First-principles data

beta-silicon nitride, neutral H interstitial (H_{i}), supercell of 28 atoms, under silicon-rich conditions by PBEsol => formation energy E_f 3.52 eV
TiHfCN (R3m), neutral C-on-N antisite, 28-atom cell, from the pure elements by MS2 (remark: doubtful: it includes the strain energy of another functional's geometry) => formation energy E_f 1.81 eV
TaHf2S5Se (P3m1), neutral vacant S site (Va_{S}) (site 5 of 5), 36 atoms per supercell, pure elements as reference by PET-MAD-S 1.6 (machine-learned potential) (remark: doubtful: it includes the strain energy of another functional's geometry) => formation energy E_f 3.11 eV
SnInTa6 (Pm-3), neutral vacant In site (Va_{In}), 32 atoms per supercell, pure elements as reference by PBE => formation energy E_f 3.31 eV
PZT 50/50 (Pb2ZrTiO6) (P4mm), neutral vacant Pb site (Va_{Pb}) (site 2 of 2), 30 atoms per supercell, pure elements as reference by PBEsol => formation energy E_f 4.89 eV
HfSnO4 (Cmmm), neutral Sn vacancy, 24-atom cell, from the pure elements by LDA => formation energy E_f 12.31 eV
spinel iron chromium sulfide (Fd-3m), neutral vacant Fe site (Va_{Fe}), 28 atoms per supercell, pure elements as reference by MACE-MPA-0 (machine-learned potential) => formation energy E_f 0.08 eV
PtMo (P-6m2), neutral Mo antisite on the Pt site (Mo_{Pt}), -1% biaxial (0001) strain, 36-atom supercell, Pt-rich conditions by PBE (remark: doubtful: it includes the strain energy of another functional's geometry) => formation energy E_f 0.57 eV
rocksalt tin selenide, neutral O interstitial (O_{i}), 32 atoms per supercell, pure elements as reference by PBE (remark: doubtful: it includes the strain energy of another functional's geometry) => formation energy E_f -0.44 eV
rock-salt HfN (Fm-3m), neutral Hf vacancy, 32-atom cell, Hf-rich by SevenNet-l3i5 (machine-learned potential) => formation energy E_f 2.10 eV
Si2SnGe (Pmm2), neutral Si vacancy (next to 4 Ge), 24-atom cell, from the pure elements by PBEsol => formation energy E_f 2.30 eV
lanthanum copper oxyselenide (LaCuOSe) (P4/nmm), neutral vacant La site (Va_{La}), 32 atoms per supercell, pure elements as reference by MACE-MPA-0 (machine-learned potential) => formation energy E_f 7.81 eV
Bi3Rb2 (Fmmm), neutral vacant Rb site (Va_{Rb}) (8-fold site), supercell of 30 atoms, under bismuth-rich conditions by SevenNet-l3i5 (machine-learned potential) (remark: doubtful: it relaxed to a cell whose proportions differ from the given one's by over 8%) => formation energy E_f 0.36 eV
Mg3CdZn2O6 (P3m1), neutral Zn vacancy (site 1 of 2), 36-atom cell, from the pure elements by SevenNet-l3i5 (machine-learned potential) => formation energy E_f 5.16 eV
Al2SbAs (P-4m2), neutral vacant Sb site (Va_{Sb}), 32 atoms per supercell, pure elements as reference by PET-OMat-S+D3(BJ) (machine-learned potential) => formation energy E_f 2.48 eV
MgLuIn3Ga3 (P-4m2), neutral Mg-on-Lu antisite, 32-atom cell, from the pure elements by PET-MAD-S 1.6 (machine-learned potential) => formation energy E_f 1.52 eV